indium gallium zinc oxide (ZnInGaO4) (R3m, no. 160), W on the In site (W_In), ordered approximant, net defect charge +3 e, 1×10²⁶ defects/m³, e-ph scattering omitted by HSE06 (partly with r²SCAN force constants) + T-matrix and Boltzmann transport (remark: the same calculation in r2SCAN missed its lab check on dopants that give free carriers; the change in the bonds probably reaches beyond the atoms calculated; the real, disordered material conducts heat much less well) => mean inverse phonon lifetime at 0.5 THz from the defect mass difference alone 0.0054 ns⁻¹, mean inverse phonon lifetime at 1 THz from the defect mass difference alone 0.093 ns⁻¹, mean inverse phonon lifetime at 1.5 THz from the defect mass difference alone 0.64 ns⁻¹, mean inverse phonon lifetime at 2 THz from the defect mass difference alone 4.4 ns⁻¹, mean inverse phonon lifetime at 3 THz from the defect mass difference alone 15 ns⁻¹, mean inverse phonon lifetime at 4 THz from the defect mass difference alone 28 ns⁻¹